DFT results

r²SCAN+rVV10//rev-vdW-DF2 gives the reaction Ru(CH2CHCHCH2)(PhEt)* → Ru(PhEt)* + CH2CHCHCH2* on Ru(0001) (PhEt: ethylbenzene) (remark: the same calculation in rev-vdW-DF2 missed its lab check; DFT didn't follow the whole path) an ETS − EIS, with the adsorbed reactant as initial state of 0.46 eV and a transition-state energy referenced to the vapour-phase reactant of -3.45 eV.
optB88-vdW//rev-vdW-DF2 predicts that the reaction cyclo[CCCHCHCH]* → CCHCHCHC* on Mo(110) precovered with 10.7 O per nm² (slab area 1.12 × 10⁻¹⁴ cm² per cell) (remark: the same calculation in rev-vdW-DF2 missed its lab check on clean surfaces' barriers; the layer has a lower arrangement that the search missed; the barrier may be far too high, as the path may not begin at the reactant's lowest pose; the layer rearranges into a higher form than its reference, and a lower one may exist) has an ETS − EIS, with the adsorbed reactant as initial state of 1.01 eV and an ETS(covered) − ETS(clean), both relative to the gas phase of 1.10 eV.